First-principles data

r2SCAN meta-GGA run on Mg₃Ta₆O₁₁ [P3̄m1, No. 164], 600 K finished: lattice thermal conductivity (a) = 8.1 W/(m K), lattice thermal conductivity (b) = 8.1 W/(m K), lattice thermal conductivity (c) = 6.2 W/(m K)
PBEsol + SOC run on C11b TaNi₂ finished: resistivity rise at 300 K = 0.36 % per K, resistivity at 77 K = 2.9 μΩ cm, resistivity of 8nm wire along best of three axes at 300 K = 30 μΩ cm, current weighted mean free path at 300 K = 8.5 nm, Drude lifetime at 300 K = 15 fs, electronic thermal conductivity by Wiedemann Franz at 300 K = 40 W/(m K)
r²SCAN + SOC run on Ruddlesden-Popper Sr₂SnO₄ [I4/mmm, No. 139], holes finished: Seebeck coefficient at 300 K (doping 1e+18 per cm³) = 642 μV/K, Seebeck coefficient at 300 K (doping 1e+19 per cm³) = 444 μV/K, Seebeck coefficient at 300 K (doping 1e+20 per cm³) = 252 μV/K, Seebeck coefficient at 300 K (doping 1e+21 per cm³) = 87 μV/K
r2SCAN meta-GGA run on Sr₃SiO₅ [P4/ncc, No. 130], Si 2p core electrons, reference: silicon, in space group 227 finished: binding energy from the valence band top = 99.65 eV, binding energy shift = 0.86 eV, initial state part of the shift = -1.25 eV, screening part of the shift = 2.11 eV
r²SCAN+rVV10 run on CaSc2Se4 [P2/m] finished: rms displacement along one axis at 0 K (Ca) = 0.052 Å, rms displacement along one axis at 0 K (Sc) = 0.047 Å, rms displacement along one axis at 0 K (Se) = 0.042 Å
r²SCAN+rVV10 run on Mg2TeS [P3m1] finished: spontaneous polarisation = 48.3 μC/cm², switching barrier upper bound = 125 meV/atom, polar well depth upper bound = 125 meV/atom, ideal switching field upper bound = 35.9 MV/cm, non-polar reference's energy above the crystal = 125 meV/atom
r²SCAN + SOC run on AgBiO₂ [P2₁/m, No. 11], conduction electrons finished: Seebeck coefficient at 300 K (doping 1e+18 per cm³) = -405 μV/K, Seebeck coefficient at 300 K (doping 1e+19 per cm³) = -214 μV/K, Seebeck coefficient at 300 K (doping 1e+20 per cm³) = -70 μV/K
r²SCAN+U run on BaCu4VO(PO4)4 [P4212] finished: nearest neighbours (P–O) = 1.53 Å, nearest neighbours (V–O) = 1.63 Å, nearest neighbours (Cu–O) = 1.91 Å, nearest neighbours (Ba–O) = 2.73 Å
r²SCAN+U and HSE06 run on MoO(SO₄) [P1̄, No. 2] finished: highest polar longitudinal frequency = 1264 cm-1
r2SCAN meta-GGA run on Sr₆CaZr(BO₃)₆ [R3̄, No. 148] finished: highest phonon frequency = 1380 cm-1, highest longitudinal phonon frequency at gamma = 1380 cm-1, mean phonon frequency = 466 cm-1, Debye temperature of the mean phonon frequency = 893 K, widest phonon gap = 196 cm-1, zero point energy = 86.6 meV/atom
r2SCAN meta-GGA run on BiMgO3 [Pnma] (remark: has imaginary modes; without LO-TO splitting) finished: highest zone-center phonon frequency = 526 cm-1
r2SCAN meta-GGA run on Ca₃AsN [Pm3̄m, No. 221] (remark: has imaginary modes) finished: most imaginary phonon frequency = -54 cm-1, highest phonon frequency = 513 cm-1, highest longitudinal phonon frequency at gamma = 475 cm-1
HSE06 + SOC run on beta-TaON, holes finished: highest power factor over relaxation time (300 K) = 31 ×10¹⁰ W/(m K² s), highest power factor over relaxation time (600 K) = 65 ×10¹⁰ W/(m K² s), highest power factor over relaxation time (900 K) = 82 ×10¹⁰ W/(m K² s)
HSE06 hybrid DFT run on Ba₂ZnAsN [P2₁/m, No. 11] finished: electronic permittivity = 7.54, refractive index = 2.75, birefringence = 0.477, reflectance below the gap = 0.217, electronic polarisability = 21.0 Å³ per formula unit
r2SCAN meta-GGA run on MgAu₂(SO₄)₄ [Fdd2, No. 43] finished: elastic constant (C44) = 12.7 GPa, elastic constant (C55) = 30.4 GPa, elastic constant (C66) = 22.7 GPa
r²SCAN+rVV10 run on ordered W₀.₅Mo₀.₅Te₁.₅Se₀.₅ [P3m1, No. 156] finished: rms displacement at 298 K (W, c) = 0.069 Å, rms displacement at 298 K (W, perpendicular to c) = 0.074 Å, rms displacement at 298 K (Mo, c) = 0.068 Å, rms displacement at 298 K (Mo, perpendicular to c) = 0.076 Å, rms displacement at 298 K (Te, c) = 0.075 Å, rms displacement at 298 K (Te, perpendicular to c) = 0.079 Å